{"compound": "Cl/Co(0001) (single adatom)", "method": "RPBE", "distance to the nearest Co atom (at its lowest site) [Å]": 2.38, "height above the clean surface's outermost atom (at its lowest site) [Å]": 1.91, "Bader charge (at its lowest site) [e]": -0.54, "magnitude of its Hirshfeld spin moment (at its lowest site) [μB]": 0.10, "energy in the hcp hollow less that in the fcc hollow [eV]": -0.034}
{"compound": "a single Cu adatom on two layers of pseudomorphic Co on Cu(111)", "method": "DFT-PBEsol", "remark": "the added element's arrangement is assumed", "distance to the nearest Co atom (at its lowest site) [Å]": 2.36, "height above the clean surface's outermost atom (at its lowest site) [Å]": 1.82, "Bader charge (at its lowest site) [e]": 0.00, "magnitude of its Hirshfeld spin moment (at its lowest site) [μB]": 0.09, "energy in the hcp hollow less that in the fcc hollow [eV]": -0.044}
{"compound": "a single Ir adatom on Ir(111) with Co in a quarter of its top layer", "method": "DFT-PBEsol", "remark": "the added element's arrangement is assumed", "distance to the nearest Co atom (at its lowest site) [Å]": 2.30, "height above the clean surface's outermost atom (at its lowest site) [Å]": 1.55, "Bader charge (at its lowest site) [e]": -0.14, "magnitude of its Hirshfeld spin moment (at its lowest site) [μB]": 0.69}
{"compound": "single Mo adatom on Ru(0001) covered by one pseudomorphic Co layer", "method": "DFT-PBEsol", "remark": "the added element's arrangement is assumed", "distance to the nearest Co atom (at the easiest hop's saddle) [Å]": 2.11, "height above the clean surface's outermost atom (at the easiest hop's saddle) [Å]": 1.21, "Bader charge (at the easiest hop's saddle) [e]": 0.39, "magnitude of its Hirshfeld spin moment (at the easiest hop's saddle) [μB]": 0.52}
{"compound": "single W adatom on the Mo_0.75Co_0.25 top layer of Mo(110)", "method": "DFT-PBEsol", "remark": "the added element's arrangement is assumed", "distance to the nearest Co atom (at its lowest site) [Å]": 2.25, "height above the clean surface's outermost atom (at its lowest site) [Å]": 1.42, "Bader charge (at its lowest site) [e]": -0.05, "magnitude of its Hirshfeld spin moment (at its lowest site) [μB]": 0.02}